Calculated properties

Q: What does RPBE at r2SCAN's lattice give for the carbon–platinum complex (CSi–PtSi) in diamond cubic Si in Fd-3m, No. 227 (charge 0, C3v symmetry)?
A: The mean distance from C to 3 Si neighbours (for the defect's C, 64-site cell, one k-point) is 1.972 Å.

Task: estimate the r2SCAN+rVV10 result for the etch step CF4(g) → CF3 (on 1 O and 1 Sr) + F (on 4 Sr and 1 Ti) (CF4 breaking its C-F bond) on pristine tetragonal SrTiO3(001) with SrO termination (1.21 nm² cell).
Answer: zero-point correction to the activation barrier (from the adsorbed state) -0.08 eV, zero-point correction to the transition-state energy (relative to the separated reactants) -0.07 eV, zero-point correction to the adsorption energy before reaction 0.02 eV and zero-point correction to the reaction energy (from the separated reactants to the product) -0.01 eV

Task: estimate the r2SCAN on HSE06 geometries result for the zinc–hydrogen complex (Zn_In–H_i) in bixbyite In2O3 (charge +1, spin 1/2, on the In site with 6 O at a mean 2.19 Å, about C1 symmetry, nucleus: In with 6 O at 2.12 to 2.27 Å, 2.27 Å from the atom with the most spin) (remark: the isotropic part lacks core polarization).
Answer: isotropic ¹¹⁵In hyperfine coupling a -49.4 MHz and axial ¹¹⁵In hyperfine coupling b (A∥ = a + 2b) -2.13 MHz

Task: estimate the RPBE//rev-vdW-DF2 result for MoO2(NH)Cl* → MoO2(NH)* + Cl* on the Mo/N-terminated β-Mo2N(001) surface (remark: the program warned about an electronic state).
Answer: activation barrier from the adsorbed reactant 0.19 eV

Q: What does r2SCAN+rVV10 give for one Na atom on a free-standing h-BN sheet, one layer thick, with a 21.8° grain boundary built from 5-7 dislocation cores with N-N bonds (at the transition state for passing through)?
A: The height above the sheet's mid-plane is 0.01 Å, the Bader charge of Na is 0.82 e, the Hirshfeld moment of Na is 0.04 μB, the net spin moment is 1 μB, the shortest Na-N distance is 1.96 Å and the shortest Na-B distance is 2.12 Å.

Q: What does HSE06-D3(BJ)//r2SCAN+rVV10 with a ωB97M-V cluster correction give for the reaction SiHCl3(g) → SiHCl2* + Cl* (dissociative adsorption) at the two atoms of one dimer (bare Si and bare Si) on H-terminated Si(001)-(2×1) apart from the reaction site, with one subsurface C atom directly below the reaction site (2.36 nm² cell) (remark: not checked against measurements)?
A: The adsorption energy before reaction (negative if bound) is -0.56 eV and the reaction energy (from the separated reactants to the product) is -2.75 eV.

Task: estimate the r2SCAN+rVV10 on rescaled rev-vdW-DF2 geometries result for Si in place of one W atom in the top plane of the W(100) surface (remark: the same calculation in rev-vdW-DF2 missed its lab check on pure metals).
Answer: substitution energy (Si taken from solid Si, W returned to solid W) -1.68 eV and segregation energy (from the like site 4.6 Å deep, negative if this site is favored) -2.59 eV

Task: estimate the r2SCAN+rVV10 result for the reaction Si-O + H2O → Si-OH + H-O of one molecule with one Si-O bond in Si4O5N2 (amorphous) (at one 1.65 Å bond picked for a low transition state, with the attacked Si bonded to 2 O and 2 N, and the leaving O to 2 Si at an angle of 91° to the bond, with the molecule beside it, before it reacts) (remark: a learned potential made the glass).
Answer: distance from the attacked Si to the leaving O 1.72 Å, distance from the attacked Si to the molecule's O 1.79 Å, distance from the molecule's O to the transferred H 0.97 Å and distance from the leaving O to the transferred H 2.23 Å

Task: estimate the ωB97X-D3(BJ) result for gaseous TeO2Cl (name: chlorodioxotellurium).
Answer: Hirshfeld charge on the Te atom 0.70 e, least positive Hirshfeld charge on one O atom -0.40 e, most positive Hirshfeld charge on one O atom -0.17 e, Hirshfeld charge on the Cl atom -0.13 e, Hirshfeld spin population on the Te atom 0.06 and lowest Hirshfeld spin population on one O atom 0.06

Q: What does RPBE//rev-vdW-DF2 give for the reaction Ti(NH2)F2* → Ti(HF)(NH)F* on N/Ti-terminated TiN(100) (remark: only an estimate, as no saddle converged)?
A: The activation barrier from the adsorbed reactant is 2.16 eV.

Task: estimate the r2SCAN meta-GGA result for migration of the Ti_Ru–Va_Ru pair in hexagonal close-packed Ru (path: the lowest for long-range travel) (remark: a rival form or path lies close; the same calculation in PBEsol missed its lab check).
Answer: lowest principal value of the saddle's elastic dipole less the ground state's orientation average (positive if it expands the crystal) -0.7 eV, middle principal value of the saddle's elastic dipole less the ground state's orientation average (positive if it expands the crystal) 0.9 eV and highest principal value of the saddle's elastic dipole less the ground state's orientation average (positive if it expands the crystal) 11.6 eV

Task: estimate the DD-r2SCAN result for hydrogen at an interstitial site (H_i) in beta-Si3N4 (net spin 1 μB at charge 0 and 0 μB at charge -1, in a metastable form at charge -1) (remark: one charge is never the lowest (negative U)).
Answer: transition level above valence band (0/-1) 3.49 eV and transition level below conduction band (0/-1) 3.46 eV